DFT results

Ba₅S₄Se [C2/m] / PET-OMat-S (machine-learned potential) / formation energy per atom: -2.08 eV atom⁻¹
TlIn₂RbSe₄ [P-6m2] / DFT-LDA (remark: doubtful: it includes the strain energy of another functional's geometry) / formation energy per atom: -0.66 eV atom⁻¹
VNb3C2P2 [P3m1] / BEEF-vdW (remark: doubtful: it includes the strain energy of another functional's geometry) / formation energy per atom: -0.77 eV atom⁻¹
AlPdTi [P-62m] / MACE-MPA-0 (machine-learned potential) / formation energy per atom: -0.65 eV atom⁻¹
Cu₂ZrTi [P4mm] / MS-B86bl / formation energy per atom: -0.14 eV atom⁻¹
InZnIrBa [R3m] / MS-B86bl (remark: doubtful: it includes the strain energy of another functional's geometry) / formation energy per atom: -0.24 eV atom⁻¹
InCr₂B₂ [Cmmm] / HSE / formation energy per atom: 0.28 eV atom⁻¹
AsSeF [P2₁/m] / rVV10 / formation energy per atom: -0.98 eV atom⁻¹
AlGaPSb [P-4m2] / PET-OMAD-S (machine-learned potential) / formation energy per atom: -0.24 eV atom⁻¹
Hf₂Se₄IBr₃ [P1] / vdW-DF-cx (remark: doubtful: it includes the strain energy of another functional's geometry) / formation energy per atom: -1.24 eV atom⁻¹
ZnBaOS [P6₃mc] / BLYP (remark: doubtful: it includes the strain energy of another functional's geometry) / formation energy per atom: -1.98 eV atom⁻¹
InCsTe₂ [I-4m2] / SG4 / formation energy per atom: -0.61 eV atom⁻¹
In2SSe2 [R-3m] / PET-OMAD-S+D3(BJ) (machine-learned potential) / formation energy per atom: -0.53 eV atom⁻¹
Li2AuCl [Fm-3m] / GGA-PBEsol / formation energy per atom: -0.76 eV atom⁻¹
In₄AsPSb₂ [Cm] / SevenNet-l3i5 (machine-learned potential) / formation energy per atom: -0.17 eV atom⁻¹
SnAu₂ [I4/mmm] / r²SCAN / formation energy per atom: -0.05 eV atom⁻¹
RuNiAgAl2 [I4mm] / PET-OMat-S (machine-learned potential) / formation energy per atom: -0.42 eV atom⁻¹
BiPtLaO₆ [P312] / GGA-PBEsol / formation energy per atom: -1.60 eV atom⁻¹
Nb₂HfSi₂C₅ [R3m] / r²SCAN+SOC / formation energy per atom: -0.06 eV atom⁻¹
AlCuPt₂ [P4/mmm] / r²SCAN+rVV10 / formation energy per atom: -0.74 eV atom⁻¹
NbWGeSi₃ [P4/mmm] / MS-B86bl / formation energy per atom: -0.32 eV atom⁻¹
SrYAl4 [F-43m] / vdW-DF2 / formation energy per atom: -0.39 eV atom⁻¹
PbRb₂Cl₆ [Fm-3m] / r²SCAN / formation energy per atom: -1.57 eV atom⁻¹; vs experiment: formation enthalpy = -1293 kJ/mol (single crystal, 298 K)
Pb₂SrBa₃S₈ [C2] / r²SCAN / formation energy per atom: -1.52 eV atom⁻¹
ZnCdBe₂Se₄ [Amm2] / PET-MAD-S 1.6 (machine-learned potential) / formation energy per atom: -0.82 eV atom⁻¹
Li₂RbAsBr₆ [R-3] / r²SCAN+SOC / formation energy per atom: -1.39 eV atom⁻¹
Mn₂As₅P₃ [P1] / HSE / formation energy per atom: 0.09 eV atom⁻¹
Ga₂S₂Te [I4₁md] / PET-OMAD-S (machine-learned potential) / formation energy per atom: -0.56 eV atom⁻¹
Al5NPAs3 [Cm] / GGA-PBEsol / formation energy per atom: -0.53 eV atom⁻¹
Zn₄PbSe₂Te₃ [R3m] / r²SCAN+SOC (remark: doubtful: it includes the strain energy of another functional's geometry) / formation energy per atom: -0.54 eV atom⁻¹
Mo₂NbSi₆ [C222] / PET-MAD-S 1.6 (machine-learned potential) / formation energy per atom: -0.45 eV atom⁻¹
Ca₆SeSTe₄ [C2/m] / PET-MAD-S 1.6 (machine-learned potential) / formation energy per atom: -2.07 eV atom⁻¹